DFT results

Formula; Symmetry; Case; Theory; Remark; Result; measured
Li1 N4 Zn5; P-42m, no. 111; wavelength: 633, thickness: 10; r2SCAN, from the optical spectrum; -; plasma energy of the free electrons 3.09 eV; -
SiO2; R32; -; DFT (PBEsol); -; "shear modulus 26 GPa; Young's modulus 70 GPa"; "SiO2 (amorphous, fused quartz): Young's modulus = 70 GPa; SiO2 (amorphous, fused silica): shear modulus = 31.2 GPa (listed as c44 of the isotropic solid)"
Au3 Si2; R-3c, no. 167; -; r2SCAN meta-GGA; -; "density 11.65 g/cm³; cohesive energy 3.77 eV/atom; states at Fermi level 0.432 per eV per atom"; -
ordered MgSe0.5S0.5; R-3m, no. 166; temperature: 300; Boltzmann equation in PET-MAD, on a structure that the potential relaxed and DFT didn't; -; "share of the lattice thermal conductivity that is tunnelling between modes at 300 K by the Boltzmann equation in a learned potential 4.33 %; share of the heat-carrying phonons' scattering that is by four-phonon collisions at 300 K by the Boltzmann equation in a learned potential 11.3 %; free path beyond which half of the heat is carried at 300 K by the Boltzmann equation in a learned potential 14.2 nm; lattice thermal conductivity along a at 300 K by the Boltzmann equation in a learned potential 5.14 W/(m K); lattice thermal conductivity along b at 300 K by the Boltzmann equation in a learned potential 5.14 W/(m K); lattice thermal conductivity along c at 300 K by the Boltzmann equation in a learned potential 5.19 W/(m K)"; -
Mn23 O48 Sb1; Cmmm, no. 65; -; r2SCAN+U; -; bulk modulus 239 GPa; -
Bi1 Na2 Sb1 Se4; C2, no. 5; -; r2SCAN meta-GGA; without LO-TO splitting; top optical phonon 192 cm-1; -
Dy1 Ni3 O1 P3 Th1; P4/nmm, no. 129; -; Meep, on r2SCAN; -; "wire-grid extinction ratio at 193 nm 34.0 dB; wire-grid transmittance at 193 nm 25 %"; -
ZnBe4(CN2)5; I-4; -; r2SCANh; -; theoretical band gap 4.87 eV; -
α'-Sr2SiO4; -; -; r2SCAN meta-GGA; -; energy of formation -3.29 eV/atom; formation enthalpy = -2305 kJ/mol (orthorhombic, 298 K)
Hf1 Pd1 Zr2; P4/nmm, no. 129; -; r2SCAN meta-GGA; -; theoretical band gap 0.00 eV; -
Al1 O1 Ti2; P6_3/mmc, no. 194; spin-orbit: if heavy; r2SCAN with the coupling to phonons; -; Sommerfeld coefficient γ in r2SCAN, with any correction for spin-orbit coupling 8.01 mJ/(mol K²); -
Al1 Ga2 In1 Sb4; I-42m, no. 121; -; r2SCAN+rVV10; -; "density 5.30 g/cm³; energy above competing phases 10 meV/atom; cohesive energy 3.16 eV/atom"; -